DFT results

r²SCAN predicts that dissolved Ni in RhAl (Pm-3m) (rich limits set by the pure elements or spontaneous vacancies, ignoring other compounds) (remark: this method missed its lab check; this route is in doubt) has an equilibrium activation energy for diffusion by the Rh vacancy mechanism, relative to its most stable site (Rh-rich limit) of 6.66 eV and an activation energy for Rh-vacancy-mediated diffusion at equilibrium under Al-rich conditions, referenced to the most stable site of 3.45 eV.

optB86b-vdW on r2SCAN geometries gives niobium impurity atoms dissolved in RhSi (Pnma, No. 62) (element-rich limits at μ$_{i}$ = μ$_{i}$(pure element) or where a vacancy formation energy reaches zero, other compounds neglected) (remark: the same calculation in r2SCAN missed its lab check; may not be converged with the cell's size; this route is in doubt) an equilibrium activation energy for diffusion by the Rh vacancy mechanism, relative to its most stable site (Rh-rich limit) of 6.21 eV and an activation energy for Rh-vacancy-mediated diffusion at equilibrium under Si-rich conditions, referenced to the most stable site of 3.53 eV.